{"formula": "YZnAsO", "sg": "P4/nmm", "case": "Y vacancy", "xc": "HSE", "transition level above valence band (0/-1) [eV]": 0.00, "transition level below conduction band (0/-1) [eV]": 1.79, "transition level above valence band (-1/-2) [eV]": 0.03, "transition level below conduction band (-1/-2) [eV]": 1.76, "transition level above valence band (-2/-3) [eV]": 0.08, "transition level below conduction band (-2/-3) [eV]": 1.72}
{"formula": "AgMg2AlTe4", "sg": "No. 121", "case": "H in an interstitial position (H_i)", "xc": "r2SCAN+rVV10 with HSE06 band edges", "transition level above valence band (+1/-1) [eV]": 1.14, "transition level below conduction band (+1/-1) [eV]": 1.54}